Computed values

At the HSE level, substitutional Cl on the O site in amorphous Ga-Zn-O (Ga:Zn = 1:5) (remark: a learned potential made the glass; not checked against measurements) shows a standard deviation over sites of the reaction energy of filling the O vacancy (from ½Cl2, charge 0 when empty and +1 when filled, Fermi level at the conduction band minimum) of 0.58 eV and a standard deviation over sites of the reaction energy of filling the O vacancy (from ½Cl2, charge +2 when empty and +1 when filled, Fermi level at the conduction band minimum) of 0.60 eV.

At the LAK + Boltzmann transport with a constant relaxation time level, MoRhP in Pnma (r2SCAN structure, axes b < a < c) (remark: the same calculation in r2SCAN missed its lab check on Hall coefficients for a constant mean free path; the mean Hall coefficient's sign depends on the scattering that is assumed; so anisotropic that a polycrystal's value can lie far from the mean) shows an ordinary weak-field Hall coefficient at 295 K (negative if electron-like) (field along a) of 14.7 ×10⁻¹⁰ m³/C, an ordinary weak-field Hall coefficient at 295 K (negative if electron-like) (field along b) of -15.3 ×10⁻¹⁰ m³/C, an ordinary weak-field Hall coefficient at 295 K (negative if electron-like) (field along c) of 7.74 ×10⁻¹⁰ m³/C and an ordinary weak-field Hall coefficient at 295 K (negative if electron-like) (averaged over directions) of 2.38 ×10⁻¹⁰ m³/C.

According to ωB97M(2)//PBE0-D3(BJ), the gas-phase reaction Mg(acac)2(PMe3) → Mg(acac)2 + PMe3 (acac: acetylacetonato) (remark: not checked against measurements) has a bond dissociation enthalpy at 298 K of 36.9 kJ/mol.

According to r2SCAN-D4//ωB97X-D3(BJ), the gas-phase dissociative ionization e⁻ + ZnMe(OPh) → Zn(OPh)⁺ + CH3 + 2 e⁻ (remark: not checked against measurements; a ground state's spin is unsure) has a thermochemical threshold energy at 0 K of 10.54 eV.

According to unimolecular rate theory on ωB97M-V//PBE0-D3(BJ), gaseous CH3CHCH2 (10 Pa in N<sub>2</sub> diluent (100 Pa)) (remark: this method missed its lab check on main-group rates; faster routes may be missing) has a log10 of an upper bound on the total one-step unimolecular decomposition rate in s⁻¹ (100 °C) of -34.7, a log10 of an upper bound on the total one-step unimolecular decomposition rate in s⁻¹ (200 °C) of -23.9, a log10 of an upper bound on the total one-step unimolecular decomposition rate in s⁻¹ (300 °C) of -16.9, a log10 of an upper bound on the total one-step unimolecular decomposition rate in s⁻¹ (400 °C) of -11.9 and a temperature at which an upper bound on the total one-step unimolecular decomposition rate reaches 0.01 s⁻¹ of 765 °C.

At the optB88-vdW//rev-vdW-DF2 level, the reaction CH3C(CH2)CH3* → CH3C(CH)CH3* + H* on Si-terminated hexagonal MoSi2(10-11) (remark: not checked against measurements) shows a reaction energy (each species adsorbed separately) of 0.20 eV.

At the r2SCAN+rVV10 level, trimethyl(pyrrolidino)silane adsorbed on diamond(100)-(2×1), with one H on each dimer atom (not dissociated, surface concentration 0.99E14 cm-2) shows a net Bader charge on the adsorbate of -0.01 e and a vacuum level shift on adsorption of -0.13 eV.

According to ωB97M-V/SMD//B3LYP-D4, the aqueous cleavage of the Si-O bond of Si(CH3)3-OSiH3 (a cluster model of a low-k organosilicate) by NH2OH (by its O) (3 additional explicit H₂O, etchant at 1 mol L⁻¹, associative reaction path) (remark: this method missed its lab check) has an electronic energy of the reactant complex relative to the separated reactants of -30.0 kJ/mol, an electronic energy of the first transition state relative to the separated reactants (Si-O forms) of 39.3 kJ/mol, an electronic energy of the intermediate relative to the separated reactants (adduct) of 23.9 kJ/mol, an electronic energy of the second transition state relative to the separated reactants (Si-O breaks) of 57.7 kJ/mol and an electronic energy of the product complex relative to the separated reactants of -4.3 kJ/mol.